We ran r2SCAN+SOC on Rh5InAl4 (P4/mmm) and found that its atomic volume is 13.9 Å3/atom.